Formula, System, Theory, Remark, Result
amorphous In-Ga-Zn oxide (In:Ga:Zn = 1:1:2), "O atom (bonded to 1 Ga and 3 Zn at 1.88 to 2.08 Å), defect-free, quenched sample 7", LAK on r²SCAN geometries, such values missed their lab check; a learned potential made the glass, quadrupole coupling C_Q of ¹⁷O -2.79 MHz
amorphous GaZnO_x (Ga/Zn = 5/1), "O atom (bonded to 2 Ga and 1 Zn; 2.49 Å from the defect) at interstitial H (charge -1; as a hydroxyl; nearest metals Ga at 2.3 Å, Zn at 2.4 Å, Ga at 2.6 Å, Ga at 3.1 Å and Zn at 3.2 Å)", LAK on r²SCAN geometries, such values missed their lab check; a learned potential made the glass; metals trap two of the electrons, quadrupole coupling C_Q of ¹⁷O -2.22 MHz
a-InGaZnO (In:Ga:Zn = 10:1:1), "O atom (bonded to 3 In; 3.60 Å from the defect) at an O vacancy (charge +2; the missing O was bonded to 2 In and 1 Ga; nearest metals Ga at 2.1 Å, In at 2.4 Å, In at 2.4 Å, Zn at 2.9 Å and In at 3.5 Å)", LAK on r²SCAN geometries, such values missed their lab check; a learned potential made the glass, quadrupole coupling C_Q of ¹⁷O 2.26 MHz
a-InGaZnO (In:Ga:Zn = 1:2:1), "O atom (bonded to 1 In and 2 Ga; 2.78 Å from the defect) at interstitial H (charge +1; as a hydroxyl; nearest metals Zn at 2.2 Å, Zn at 2.6 Å, Ga at 2.7 Å, Ga at 2.8 Å and In at 2.9 Å)", r2SCAN, such values missed their lab check; a learned potential made the glass, quadrupole coupling C_Q of ¹⁷O 5.28 MHz; field-gradient asymmetry η 0.35
amorphous In-Ga-Zn oxide (In:Ga:Zn = 2:3:1), "O atom (bonded to 1 In and 2 Ga; 3.40 Å from the defect) at interstitial H (charge -1; as H on metal; nearest metals Ga at 1.7 Å, Zn at 1.8 Å, Ga at 2.7 Å, Ga at 3.1 Å and In at 3.2 Å)", LAK on r²SCAN geometries, such values missed their lab check; a learned potential made the glass; usually not the lowest form at this charge, quadrupole coupling C_Q of ¹⁷O 5.43 MHz
amorphous In-Ga-Zn oxide (In:Ga:Zn = 2:1:1), "O atom (bonded to 3 In and 1 Ga; 3.38 Å from the defect) at an O vacancy holding one H (charge +1; as H on metal; the missing O was bonded to 1 In, 2 Ga and 1 Zn; nearest metals Ga at 1.8 Å, Zn at 1.8 Å, In at 2.2 Å, Ga at 2.9 Å and In at 3.7 Å)", HSE06 on r²SCAN geometries, "such values missed their lab check; a learned potential made the glass; the sign means little, as η is near 1", quadrupole coupling C_Q of ¹⁷O -3.82 MHz
a-InGaZnO (In:Ga:Zn = 3:2:1), "O atom (bonded to 2 In and 1 Ga; 2.97 Å from the defect) at an O vacancy (charge 0; the missing O was bonded to 4 In; nearest metals In at 1.7 Å, In at 2.1 Å, In at 2.1 Å, In at 2.3 Å and Ga at 3.3 Å)", LAK on r²SCAN geometries, such values missed their lab check; a learned potential made the glass, quadrupole coupling C_Q of ¹⁷O 4.84 MHz
amorphous In-Ga-Zn oxide (In:Ga:Zn = 4:1:1), "O atom (bonded to 2 In, 1 Ga and 1 Zn at 1.91 to 2.21 Å), defect-free, quenched sample 5", LAK on r²SCAN geometries, such values missed their lab check; a learned potential made the glass, quadrupole coupling C_Q of ¹⁷O -0.84 MHz
amorphous InGaO_x (In/Ga = 1/2), "O atom (bonded to 1 In and 2 Ga; 3.29 Å from the defect) at interstitial H (charge -1; as H on metal; nearest metals Ga at 1.7 Å, In at 2.1 Å, Ga at 2.5 Å, Ga at 3.1 Å and Ga at 3.4 Å)", HSE06 on r²SCAN geometries, such values missed their lab check; a learned potential made the glass; usually not the lowest form at this charge, quadrupole coupling C_Q of ¹⁷O 3.10 MHz
amorphous InGaZnO4 of low density (5.24 g/cm³), "O atom (bonded to 1 Ga and 2 Zn; 2.98 Å from the defect) at an O vacancy (charge 0; the missing O was bonded to 2 Ga and 1 Zn; nearest metals Ga at 1.3 Å, Ga at 1.5 Å, Zn at 3.1 Å, Ga at 3.9 Å and In at 3.9 Å)", LAK on r²SCAN geometries, such values missed their lab check; a learned potential made the glass, quadrupole coupling C_Q of ¹⁷O 4.33 MHz
amorphous In-Zn oxide (In:Zn = 1:2), "O atom (bonded to 1 In and 3 Zn at 1.90 to 2.20 Å), defect-free, quenched sample 5", LAK on r²SCAN geometries, "such values missed their lab check; a learned potential made the glass; the sign means little, as η is near 1", quadrupole coupling C_Q of ¹⁷O -1.73 MHz
amorphous InGaO_x (In/Ga = 3/1), "O atom (bonded to 4 In; 3.16 Å from the defect) at an O vacancy (charge 0; the missing O was bonded to 3 In and 1 Ga; nearest metals Ga at 1.6 Å, In at 2.0 Å, In at 2.3 Å, In at 2.7 Å and Ga at 3.4 Å)", LAK on r²SCAN geometries, such values missed their lab check; a learned potential made the glass; it may ionize in a larger cell, quadrupole coupling C_Q of ¹⁷O -2.48 MHz
amorphous In-Ga oxide (In:Ga = 1:5), "O atom (bonded to 1 In and 2 Ga at 1.83 to 2.18 Å) (the higher in coupling of 2 such), defect-free, quenched sample 6", r²SCAN with semicore states, such values missed their lab check; a learned potential made the glass, quadrupole coupling C_Q of ¹⁷O 5.48 MHz
amorphous InGaO_x (In/Ga = 2/1), "O atom (bonded to 2 In and 1 Ga at 1.92 to 2.17 Å), defect-free, quenched sample 7", LAK on r²SCAN geometries, such values missed their lab check; a learned potential made the glass, quadrupole coupling C_Q of ¹⁷O 4.09 MHz
amorphous InGaO_x (In/Ga = 1/1), "O atom (bonded to 4 In; 3.01 Å from the defect) at an O vacancy holding two H (charge +2; as one H on metal and a hydroxyl; the missing O was bonded to 2 In and 1 Ga; nearest metals Ga at 1.8 Å, In at 2.3 Å, In at 2.9 Å, In at 3.7 Å and Ga at 3.7 Å)", r2SCAN, such values missed their lab check; a learned potential made the glass, quadrupole coupling C_Q of ¹⁷O -2.06 MHz; field-gradient asymmetry η 0.17
amorphous GaZnO_x (Ga/Zn = 1/1), "O atom (bonded to 2 Ga and 2 Zn; 2.60 Å from the defect) at an O vacancy with one H 2.2 Å away (charge -1; as H on metal; the missing O was bonded to 1 Ga and 3 Zn; the metals nearest to the vacant site are Zn at 1.5 Å, Zn at 1.9 Å, Zn at 2.1 Å, Ga at 2.3 Å and Ga at 3.4 Å)", HSE06 on r²SCAN geometries, such values missed their lab check; a learned potential made the glass; the structure isn't a minimum in HSE06; metals trap two of the electrons, quadrupole coupling C_Q of ¹⁷O -2.45 MHz